| compound | case | method | remark | energy of defect formation with the Fermi level at the gap centre [eV] | defect charge state q (E_F at midgap) [e] |
|---|---|---|---|---|---|
| Si | Y on a lattice site (Y_{Si}), each chemical potential set to the energy per atom of the pure element | r2SCAN with HSE06 band edges | not converged with the cell's size; not checked against measurements | 2.40 | 0.00 |